Compound  Symmetry  System  Method  Remark  Surface formation energy [J/m²]
La2MgGeO6  R-3  (10-14) surface  r2SCAN  -  1.22
tetragonal Be2CaCdF8  I-4  (110) slab  r2SCAN  -  0.75
tetragonal Hf2O6Zr  P42/mnm  (100) slab  r2SCAN  -  1.43
triclinic MgO6V3  P1  (1-11) slab  r2SCAN+U+rVV10  -  1.23
tetragonal Cd13Te16Tl2  P-4m2  (100) slab  r2SCAN+rVV10  may be polar  0.41
hexagonal Ca3In3S16Sc8  P63/mmc  (0001) slab  r2SCAN+rVV10  -  0.26
hexagonal YZr2  P6/mmm  (11-20) slab  r2SCAN  -  1.59
tetragonal Ge2O6Si  P42/mnm  (110) slab  r2SCAN  -  1.20
monoclinic CuH4MgO4  P21/c  (001) slab  r2SCAN+U+rVV10  -  0.45
AlCMo2 MAX phase  -  (10-10) slab  r2SCAN  -  1.93
monoclinic CrMnSi2  P21  (210) slab  r2SCAN+rVV10  -  2.30
tetragonal zinc metaborate  I-4  (102) slab  r2SCAN  -  1.22
orthorhombic BNi4Sr  Pnma  (011) slab, no spin  r2SCAN  -  1.35
CaCuN  P42/mmc  (103) surface  r2SCAN  may be polar  1.36
orthorhombic O7Ti2Zn3  Cmc21  (110) slab  r2SCAN  -  1.05
orthorhombic O16Ru7Ti  Immm  (100) slab  r2SCAN  -  1.11
hexagonal Ba3O12Sc2Te2  P-6m2  (21-30) slab  r2SCAN  may be polar  0.88
orthorhombic GeOs2Si2  Pbcn  (110) slab  PBEsol  may be polar  2.05
tetragonal CMoNZr2  P4/nmm  (001) slab  r2SCAN  -  1.70
MnZrN2  Pnma  (001) surface  r2SCAN  -  1.52
monoclinic Al19Cu6Se32  Cm  (100) slab  r2SCAN  -  0.30
cubic Ca3Se4Sn  Pm-3m  (110) slab  r2SCAN+rVV10  -  0.67
Y2MgSe4  Fd-3m  (100) surface  r2SCAN  may be polar  0.72
monoclinic B2N4NdY  C2  (001) slab  r2SCAN  -  1.55
orthorhombic Cu2O5Sc2  Pna21  (203) slab  r2SCAN+U  may be polar  1.33
cubic Ag3TaTe4  P-43m  (100) slab  r2SCAN+rVV10  -  0.40
orthorhombic AsSiTa  Pnma  (100) slab  r2SCAN  -  1.77
orthorhombic AgRbSe2TeZr  Cmcm  (112) slab  r2SCAN+rVV10  -  0.48
monoclinic AgS16TlZn14  Cm  (100) slab  r2SCAN  may be polar  0.54
AgNi2O4  P2/m  (11-3) surface  r2SCAN  -  0.53
monoclinic Ca7O48Ta16Te  Cm  (010) slab  r2SCAN  -  1.04
tetragonal O4RuTa  I41md  (110) slab  r2SCAN  -  1.53